At the LAK on r2SCAN geometries level, a Ga atom (neighbours O at 1.83, 1.86, 1.86 and 1.87 Å; nearest metal Zn at 2.81 Å; 2.53 Å from the defect) at interstitial H (charge 0; as H on metal; nearest metals Zn at 2.0 Å, Ga at 2.3 Å, Ga at 2.5 Å, Zn at 2.6 Å and Zn at 2.7 Å) in amorphous InGaZnO4 (remark: a learned potential made the glass; the structure isn't a minimum in HSE06; the isotropic part lacks core polarization; this form is never the stable one in HSE06) shows an isotropic hyperfine coupling a_iso of gallium-69 of -31.5 MHz, a smallest-magnitude principal value of the ⁶⁹Ga hyperfine tensor of -30.3 MHz, an intermediate-magnitude principal component of the gallium-69 hyperfine interaction of -31.6 MHz and a principal value of A(⁶⁹Ga) with the largest magnitude of -32.6 MHz.
At the DD-RSH-CAM level, a substitutional Ce impurity at the Ta site (Ce_Ta) in B-tantalum pentoxide shows a minimum Ce–O interatomic distance in charge state +1 of 2.04 Å, an off-center distance of the Ce dopant, charge state +1 of 0.41 Å, a minimum Ce–O interatomic distance in charge state -1 of 2.03 Å, an off-center distance of the Ce dopant, charge state -1 of 0.13 Å, a minimum Ce–O interatomic distance in charge state -2 of 2.17 Å and an off-center distance of the Ce dopant, charge state -2 of 0.22 Å.
At the r2SCAN+rVV10 level, the (11-20) 180° domain boundary of R3c LiNbO3 (Y wall, (0001) biaxial strain ε = +1%) shows an average bond length of Li in the domain interior of 2.152 Å, an average bond length of Nb in the domain interior of 2.006 Å, an avg. Li bond length, DW region of 2.164 Å, an avg. Nb bond length, DW region of 1.996 Å, an average bond distance around Li in the transition state of domain-wall migration of 2.144 Å and an average bond distance around Nb in the transition state of domain-wall migration of 1.997 Å.
At the r2SCAN+rVV10 level, a (001)-oriented SrRuO3/P4mm-BaTiO3/SrRuO3 heterostructure with SrO-terminated electrodes under short-circuit boundary conditions (17 cation planes thick, ending in TiO2, at -2% biaxial strain, cubic perovskite SrRuO3 strained to fit the film, abrupt single-domain model, at the interface that the polarization points toward) (remark: not checked against measurements) shows an interfacial separation (outermost film cations to first electrode plane) of 1.89 Å, an electrode rumpling (first atomic layer) of 0.13 Å, a QTAIM charge per unit area on the closer half of the electrode of 0.64 e/nm², an average Bader charge per O atom in the film's outermost O layer of -1.30 e and a furthest extent of the film's oxygen beyond its last cation layer towards the electrode of -0.12 Å.
According to HSE06 + transition-state theory with a kT/h prefactor, a Ga dangling bond back-bonded to three N atoms near the interface of Si3N4 on the polar faces of GaN (0.6 Å into the GaN from interface 1, the Ga face, (0001), of GaN against Si3N4, total charge 0, reaction: Ga• + H2 → Ga-H + H) (remark: one path at one site in one model; a route with other bond changes is lower; the released atom ends up bonded, not free; an end point may not be fully relaxed; more than one step, with one saddle converged; not checked against measurements) has a zero-point-corrected log10 of the reverse reaction rate in s⁻¹ at 125 °C of 10.7 and a zero-point-corrected log10 of the reverse reaction rate in s⁻¹ at 400 °C of 11.8.
At the ωB97M-V/SMD//B3LYP-D4 with 12 explicit outer waters level, the [Hf(CHO2)(OH)3(H2O)2] species in an aqueous medium (octahedral, singlet, ligand bound by 1 carboxyl O; ligand, in any protonation state: formate) shows a total IAO charge on the outer water molecules of 0.09 e.
According to GGA-PBEsol, tetragonal Zr-Ni-Al compound ZrNi2Al5 in I4/mmm (remark: not checked against measurements) has an electron-phonon mass enhancement parameter λ of 0.200, an electron–phonon transport coupling parameter λ_tr for current along a of 0.233, a transport electron-phonon coupling constant λ_tr along c of 0.191 and a logarithmically averaged phonon energy ħω_log of 22.8 meV.
At the PBE0-D3(BJ)//ωB97X-D3(BJ) level, gaseous PF2Br (name: bromodifluorophosphine) shows a vertical IP of 10.78 eV.
At the harmonic transition-state theory on rev-vdW-DF2 level, the reaction Ni(acac)2* → Ni(CH3C(O)CC(CH3)O)(acac)* + H* on Al/Ni-terminated NiAl(110) precovered with 2.4 CH3 per nm² (1.64 nm² cell, acac: acetylacetonate) (remark: this method missed its lab check on clean surfaces' barriers; may be too fast, as any rise to the separated fragments isn't counted) shows a lg(k_fwd/s⁻¹) at 200 °C of -6.8, a lg(k_fwd/s⁻¹) at 300 °C of -3.6 and a lg(k_fwd/s⁻¹) at 400 °C of -1.4.
At the PBEsol on HSE06 geometries level, the C–H complex (C_Si–H_i) in β-silicon nitride in P63/m (charge 0, spin 1/2, about Cs symmetry, nucleus: Si with 4 N at 1.72 to 1.80 Å, 2.93 Å from the atom with the most spin, mean of 2 alike) (remark: this charge is never the stable one) shows an integrated spin magnetization in the atom's Voronoi volume of 0.026 electrons.
At the LAK ΔSCF on r2SCAN geometries level, a random atom in amorphous In-Ga-Zn oxide (In:Ga:Zn = 3:1:2) (defect-free) (remark: not checked against measurements; a learned potential made the glass) shows a site-averaged Ga 2p CLS (14 sites, site BE minus mean Ga BE in the defect-free film) of -0.03 eV, a ΔBE(Ga 2p) relative to the Ga mean in the defect-free film (min of 14 sites) of -0.30 eV, a XPS binding-energy shift of Ga 2p from the gallium average in the defect-free film (highest value among 14 sites) of 0.30 eV, a Ga 2p binding energy shift scatter (1σ, 14 sites) of 0.17 eV, a mean Ga 2p core-level binding-energy shift over the 9 sites bonded to 4 O (relative to the Ga mean in the defect-free film) of 0.02 eV and a mean Ga 2p core-level binding-energy shift over the 5 sites bonded to 5 O (relative to the Ga mean in the defect-free film) of -0.11 eV.
At the ωB97M-V//ωB97X-D3(BJ) level, Cl atom loss from gas-phase SnCl3(OH)⁻ to give SnCl2(OH)⁻ (remark: not checked against measurements) shows a dissociation energy at 0 K of 2.03 eV.
According to collision theory for hard spheres 5 Å across, the gas-phase reaction of Ru(dmbd)(CO)2 with HI yielding RuH(dmbd)I(CO)2 via oxidative addition (dmbd: 2,3-dimethylbutadiene) (remark: not checked against measurements; no saddle was found, and the real rate may be far lower; may be far slower at low pressure) has a log10 of an upper limit on the rate constant (cm³ molecule⁻¹ s⁻¹) at 100 °C in the high-pressure limit of -9.6, a log10 of an upper limit on the rate constant (cm³ molecule⁻¹ s⁻¹) at 200 °C in the high-pressure limit of -9.6, a log10 of an upper limit on the rate constant (cm³ molecule⁻¹ s⁻¹) at 300 °C in the high-pressure limit of -9.5 and a log10 of an upper limit on the rate constant (cm³ molecule⁻¹ s⁻¹) at 400 °C in the high-pressure limit of -9.5.
According to r2SCAN+rVV10, the band of the bend of CH bonded to two C and Hf (mixed with the C-C stretch of CH bonded to two C and Hf; the 4th highest in wavenumber of 6 such; 2 modes per cell) at the reacting site after the step O-H* + O-Hf(C5H5)(NMe2)2* → (O)2Hf(C5H5)(NMe2)* + HNMe2 (earlier: HfCp(NMe2)3 binds at O-H and loses NMe2 as HNMe2) on amorphous SiO2 with 4.1 OH per nm² (1.5 nm² cell) (remark: such values missed their lab check in r2SCAN+rVV10; one small patch, and a learned potential made the glass; the product may have lower forms) has a mean harmonic wavenumber weighted by IR intensity of 1035 cm-1 and a harmonic frequency with H replaced by D of 787 cm-1.
According to PBEsol + Boltzmann transport with a constant mean free path, AuAl in P21/m (r2SCAN structure, axes b < a < c) (remark: the same calculation in r2SCAN missed its lab check; a component's sign depends on the scattering that is assumed; so anisotropic that a polycrystal's value can lie far from the mean) has an orientation-averaged normal Hall coefficient at 295 K (low field, negative for n-type conduction) of 0.539 ×10⁻¹⁰ m³/C.
At the r2SCAN-D4/SMD//B3LYP-D4 level, F⁻-mediated splitting of Si(OH)3-SnH3 (SiGeSn model cluster) at its Si–Sn bond under aqueous conditions (associative attack at 1 molar etchant, with 3 more water molecules included explicitly) (remark: this method missed its lab check; the change with temperature is unreliable) shows a log10 of the reaction rate per bond in 1/s from the Eyring equation at 80 °C with 1 M etchant of 6.7.
According to binary-encounter-Bethe (BEB) theory on Hartree-Fock orbitals with an ωB97M-V threshold, gaseous SiCl3(OSiMe3) (name: trichloro(trimethylsiloxy)silane) (remark: not checked against measurements) has a σ_max (total electron-impact ionization) of 23.7 Å² and an electron energy at the peak of the ionisation cross section of 74 eV.
At the rev-vdW-DF2 level, RuO4 adsorbed on the Ru(0001) surface precovered with 7.9 × 10^14 H atoms/cm² (supercell area of 1.02 nm²) (remark: this method missed its lab check on clean surfaces; an adsorbed state may be short-lived; it may split as it lands) shows an adsorption energy (negative values indicate binding) of -4.29 eV.
At the r2SCAN-D4//ωB97X-D3(BJ) level, the gas-phase dissociative electron attachment e⁻ + 1-C6H12 → nPr⁻ + allyl (parent molecule: 1-hexene, allyl: allyl radical) (remark: not checked against measurements) shows a thermodynamic threshold (T = 0 K) of 2.87 eV.
At the r2SCAN-D4//ωB97X-D3(BJ) level, the gas-phase dissociative ionization e⁻ + AlCl2(SMe) → AlCl2⁺ + SMe + 2 e⁻ (remark: not checked against measurements) shows a thermodynamic threshold (T = 0 K) of 11.57 eV.
According to r2SCAN meta-GGA, polar o-ZrO2 with 6.25% of the cations replaced by Ge (zero external stress, one Zr30Ge2O64 SQS supercell, one domain, index 1 for the long axis and 3 for the polar axis, pointing along P relative to fluorite) (remark: not checked against measurements) has an elastic stiffness constant C11 of 281 GPa, an elastic stiffness constant C22 of 370 GPa, an elastic stiffness constant C33 of 379 GPa, an elastic stiffness constant C23 of 130 GPa, an elastic stiffness constant C13 of 86 GPa and an elastic stiffness constant C12 of 110 GPa.
According to r2SCAN+rVV10, SiCl4 adsorbed on fluorinated rutile SnO2(110) with 4.7 terminal and 4.7 bridging F per nm² (coverage 0.78 per nm², reacted: split into SiFCl3 (with F from the surface, unbound) and Cl (on Sn), 1 Si-Cl bond opened) (remark: not checked against measurements; depends on the slab's thickness; other products may be lower) has a reactive adsorption energy relative to the gas-phase molecule (negative = exothermic) of -1.22 eV.
According to detailed balance with unit sticking on rev-vdW-DF2, AlCl3(ads) on Al3Ta(110) with Al termination (remark: this method missed its lab check on binding energies) has a desorption rate constant at 200 °C, log10(k/s⁻¹) of -7.3, a desorption rate constant at 300 °C, log10(k/s⁻¹) of -3.2 and a desorption rate constant at 400 °C, log10(k/s⁻¹) of -0.4.
At the GGA-PBEsol level, polar orthorhombic (Pca21) ZrO2 with Mg on 3.12% of the cation sites and compensating vacancies on 1.56% of the O sites ((111) film at +2% biaxial strain, one quasi-random Zr31MgO63 cell, uniform polarization reversal with oxygen crossing the cation planes, through Pbcm) (remark: not checked against measurements) shows a polarization reversal barrier of 140.6 meV per formula unit, a reaction energy of polarization switching, E_final − E_initial, without dopant rearrangement of -1.6 meV per formula unit and a P_s = ΔP/2 along the c axis of 69.5 μC/cm².